Simulation summary

Q: What does r2SCAN meta-GGA give for Ir₂RhCr (space group Ama2)?
A: The Fermi-level DOS including spin-orbit effects is 0.87 per eV per atom and the cohesive energy including spin-orbit coupling is 5.57 eV per atom.

Q: What does r2SCAN meta-GGA give for Li3PaPu2S6 (space group C2/m)?
A: The Fermi-level DOS including spin-orbit effects is 0.55 per eV per atom.

Task: estimate the r2SCAN meta-GGA result for InAu₂Mg₈ (space group Imm2).
Answer: Fermi-level DOS including spin-orbit effects 0.30 per eV per atom

Task: estimate the r2SCAN meta-GGA result for Ga₂AuLa₅ (space group I4/mcm).
Answer: Fermi-level DOS including spin-orbit effects 0.93 per eV per atom